First-principles data

When TiZrHf2O8 [Cm, no. 8] is calculated with DFT-PBEsol, the calculated Eg^dir is 2.158 eV.

We ran DFT-PBEsol on Al3ScN4 [Pm-3m, no. 221] (+3% [110] uniaxial strain) and found that its lowest optical phonon frequency at Γ (imaginary shown as negative) is 215.3 cm^-1 and its average electronic part of the relative permittivity is 6.720.